First-principles data

Q: What does r2SCAN give for Zn2Ir2LaB in P4/mmm, no. 123?
A: The interband ε2 (0.5 eV) is 39, the interband ε2 (0.75 eV) is 37, the interband ε2 (1 eV) is 24, the interband ε2 (1.25 eV) is 28, the interband ε2 (1.5 eV) is 16 and the interband ε2 (2 eV) is 15.

Q: What does r2SCAN give for Ba2Zn3Ga4Ge in P-4m2?
A: The absorption of a small sphere in water (400 to 700 nm) is 14 μm²/μm³ and the absorption of a small sphere in water (700 to 1350 nm) is 5.9 μm²/μm³.

Task: estimate the r2SCAN result for AlYBa2O5 in P21/c, no. 14.
Answer: bulk modulus 85 GPa

Q: What does r2SCAN give for BaLi2S2 in I4/mmm, no. 139?
A: The electron mass (in the ab plane) is 0.40 m_e and the electron mass (along c) is 31 m_e.

Q: What does r2SCAN give for ScTaPt6 in P4/mmm?
A: The plasma frequency is 2.11 eV, the rms Fermi velocity is 5.24 ×10⁵ m/s, the resistivity times mean free path is 67.7 ×10⁻¹⁶ Ω m², the lowest plasma frequency is 2.09 eV, the highest plasma frequency is 2.12 eV and the resistivity times mean free path along best axis is 67.7 ×10⁻¹⁶ Ω m².

Task: estimate the r2SCAN result for SrPd12B6 in R-3m.
Answer: states at the Fermi level 0.34 per eV per atom

Task: estimate the r2SCAN result for Cu4Mg2Ca in I4/mcm, no. 140 (remark: elastically unstable).
Answer: elastic constant (C11) 106 GPa, elastic constant (C12) 37.7 GPa, elastic constant (C13) 55.9 GPa, elastic constant (C33) 100 GPa, elastic constant (C44) 22.2 GPa and elastic constant (C66) -2.2 GPa

Task: estimate the r2SCAN result for CuNi2Fe in Pmmm, no. 47.
Answer: interband ε2 (3 eV) 13 and interband ε2 (5 eV) 5.4